compound; space group; system; method; result
GeSb4Se7; P-3m1; -; HSE06+D3; calculated bandgap 0.1 eV
ilmenite cadmium titanium oxide (10-14); R-3; -; r2SCAN+rVV10; surface energy σ 1.1 J/m^2
AuHf8Zr7O32; P1; -; HSE06; calculated bandgap 2.0 eV
CuAgAu2 (101); P4/mmm; -; LDA; vacuum work function 5.1 eV
Ba3In2O5F2; I4/mmm; -; r²SCAN; "density ρ 6.29 g/cm3; E_compound − E_competing phases 10 meV per atom; atomization energy per atom 5.01 eV/atom"
NaTmTe2; R-3m; (0001) surface; r2SCAN+rVV10; surface energy σ 0.5 J/m^2
Hf2AlN MAX phase; P63/mmc; -; PBEsol; ΔEf -1.2 eV/atom
stannite-type Cu2HgSnTe4 (102); -; -; r²SCAN; vacuum work function 5.1 eV
stannite copper zinc silicon sulfide (103); I-42m; -; r²SCAN; surface energy σ 0.6 J/m^2
Ni4B3; Pnma; -; r²SCAN; "G-modulus 118 GPa; tensile modulus 310 GPa"
AgZnGaSe3 (110); Cc; -; r²SCAN; surface energy σ 0.4 J/m^2
Hf3AlO; Cmcm; -; r2SCAN+rVV10; volume per atom 16 Å³/atom
Y16Bi15WO48; R3; -; r²SCAN; volume per atom 15 Å³/atom
Nd2Mn4Ir13 (11-23); R3m; -; r²SCAN; surface energy σ 2.1 J/m^2
ZnGeC8O8N12H20Cl4; P-1; -; HSE06+D3; "calculated lowest direct bandgap 5.23 eV; calculated Eg (with SOC) 5.22 eV; density ρ 2.02 g/cm3; E_compound − E_competing phases 56 meV per atom"
cubic thallium sesquioxide; -; -; r2SCAN+rVV10; "G-modulus 34 GPa; tensile modulus 94 GPa"
ErLu2Fe9; R-3m; -; r²SCAN; average vacancy-set energy 2.14 eV
Sc2Zn3Ga3; Pmmm; -; r²SCAN; B0 89 GPa
Mn3Al9Si; P63/mmc; -; r²SCAN; ΔEf -0.2 eV/atom
BaTi2As2O; P4/mmm; -; r²SCAN; B0 79 GPa
CaTl2Bi (110); P4/mmm; -; r2SCAN+rVV10; vacuum work function 3.7 eV
LuBi7V24O72; C2; -; HSE06; calculated bandgap 3.9 eV
CdIn4P4Se; R3m; -; HSE06; calculated bandgap 1.2 eV
Dy2Ga2Al; Immm; -; r²SCAN; "mean specific surface energy of the Wulff polyhedron 1.14 J/m^2; percentage area of the main crystallographic form in the equilibrium habit 49 %; flatness of the minimum-surface-energy crystal shape 1.104; elongation of the Wulff shape 1.1; particle sphericity from the Wulff construction 0.94; nanoparticle formation energy (size 5 nm) -0.459 eV/atom"